Calculated properties

At the HSE06 level, migration of the P interstitial in silicon carbide (SiC) in F-43m, No. 216 (3C, triply positive) (remark: In r2SCAN a form with the displaced host atom further from the guest, or the host further rearranged, lies up to 0.5 eV below the lowest compact form) shows a three-dimensional migration energy of 1.83 eV.
At the r²SCAN level, Ti migration by the interstitial mechanism in BN in F-43m (zinc-blende, charge +2) shows a three-dimensional migration energy of 1.13 eV.
According to HSE06, B migration by the vacancy mechanism in Si (diamond-cubic, on Si's site, paired with a vacancy of Si, charge 0, unpaired electrons: 1) (remark: this method missed its lab check) has a three-dimensional diffusion barrier of 2.55 eV.
At the CCSD(T) embedded in RPA+ level, migration of the Pt interstitial in alumina (Al2O3) (corundum, net charge 0) (remark: r2SCAN's barrier changed by +0.32 eV from the smaller supercell to the larger, so it may not be converged in the cell's size; r2SCAN's value in the smaller cell, where this and the later corrections are taken, differs from the larger cell's by 0.31 eV; this method missed its lab check) shows a three-dimensional diffusion barrier of 1.23 eV.
According to r2SCAN+U on a learned potential's paths, O vacancy migration in double perovskite strontium iron tungstate (ion charge: -2, path: the easiest) has a diffusion energy barrier of 1.07 eV.
According to r²SCAN, migration of the F interstitial in zinc sulfide (ZnS) (zinc-blende, singly negative) (remark: this method missed its lab check) has a three-dimensional diffusion barrier of 1.36 eV.
According to HSE06, migration of the La interstitial in zinc selenide (ZnSe) (zinc-blende, triply positive) (remark: this method missed its lab check) has a three-dimensional diffusion barrier of 0.55 eV.
At the HSE06 level, migration of the Cl interstitial in yttrium oxide (Y2O3) (bixbyite, singly negative) (remark: this method missed its lab check) shows a three-dimensional diffusion barrier of 1.97 eV.
At the RPA+ on HSE06's orbitals level, F migration by the vacancy mechanism in KF (rock-salt, charge +1) shows a migration energy for a nearest-neighbour jump of 3.76 Å of 0.73 eV.
At the HSE06 level, C migration by the interstitial mechanism in Y3Al5O12 in Ia-3d (garnet, charge -2) shows a three-dimensional migration energy of 1.39 eV.
At the r²SCAN level, migration of the Co interstitial in ordered Hf0.5Zr0.5O2 (ordered ferroelectric, triply positive) (remark: At the highest saddle the closed shell isn't the lowest electronic state; If the spin changes on the way, to 2 unpaired electrons, the barrier in r2SCAN in the smaller cell could be as low as 3.18 eV; If the spin changes on the way, to 4 unpaired electrons, the barrier in r2SCAN could be as low as 2.86 eV; If the spin changes on the way, to 4 unpaired electrons, the barrier in HSE06 could be as low as 2.88 eV; this method missed its lab check) shows a barrier height for migration in the [1 0 0] direction of 3.62 eV.
According to HSE06, migration of the Co interstitial in germanium (Ge) (diamond-cubic, singly positive, unpaired electrons: 2) (remark: The search reached its limit of time before it had tried every likely hop, so a lower path is likelier than usual) has a three-dimensional diffusion barrier of 0.45 eV.
At the r²SCAN level, migration of the C interstitial in copper (Cu) in Fm-3m, No. 225 (fcc) shows a three-dimensional migration energy of 1.12 eV.
At the r²SCAN level, migration of the Au interstitial in silicon nitride (Si3N4) (β-phase, singly positive) (remark: this method missed its lab check) shows a barrier height for migration in the [0 0 1] direction of 0.21 eV.
At the r2SCAN on a learned potential's paths level, migration of the Sr interstitial in scheelite-type strontium tungstate (ion charge: 2, path: the easiest) shows a diffusion energy barrier of 0.45 eV.
At the RPA+ on r2SCAN's orbitals level, migration of the N interstitial in ordered Si0.5Ge0.5 (ordered zinc-blende, singly negative) (remark: r2SCAN's gap at that k-point is only 0.42 eV in one structure, and the RPA is unsure at small gaps) shows a three-dimensional diffusion barrier of 1.09 eV.
At the HSE06 level, Ni migration by the interstitial mechanism in GeO2 in P3121 (α-quartz, charge +2, unpaired electrons: 2) shows a ΔE_m ([0 0 1] direction) of 0.15 eV.
At the r2SCAN on a learned potential's paths level, migration of the Ge interstitial in filled skutterudite BaPt4Ge12 (path: the easiest) shows a diffusion energy barrier of 0.52 eV.
According to r2SCAN on a learned potential's paths, La migration by the interstitial mechanism in tetragonal LaVO4 in I41/amd (charge: 3, path: the easiest) has a diffusion energy barrier of 0.11 eV.
At the RPA+ on HSE06's orbitals level, migration of the W interstitial in yttrium fluoride (YF3) (orthorhombic, doubly positive, unpaired electrons: 2) (remark: this method missed its lab check) shows a barrier height for migration in the [0 1 0] direction of 1.90 eV.
At the r²SCAN level, migration of the Mg interstitial in tin monoxide (SnO) in P4/nmm, No. 129 (tetragonal, doubly positive) (remark: r2SCAN's barrier changed by +0.50 eV from the smaller supercell to the larger, so it may not be converged in the cell's size) shows a three-dimensional migration energy of 1.26 eV.
At the r²SCAN level, Mo migration by the interstitial mechanism in WSe2 in P63/mmc (bulk 2H, charge +2, unpaired electrons: 4) (remark: r2SCAN's barrier changed by -0.13 eV from the smaller supercell to the larger, so it may not be converged in the cell's size) shows a migration barrier in the (0 0 1) plane of 0.92 eV and an upper bound to the energy barrier for migration in three dimensions of 3.35 eV.
According to HSE06, V_Zn-mediated Na_Zn diffusion in zinc oxide (ZnO) in P63mc, No. 186 (wurtzite, triply negative) (remark: The guest and the vacancy have formal charges of one sign, so they may repel, and be kept together only by the definition) has a migration barrier in the (0 0 1) plane of 1.25 eV and a highest TS energy among impurity hops of 0.61 eV.
At the r2SCAN on a learned potential's paths level, La vacancy migration in rhombohedral lanthanum aluminate in R-3c, No. 167 (ion charge: 3, path: the easiest) shows a diffusion energy barrier of 4.89 eV.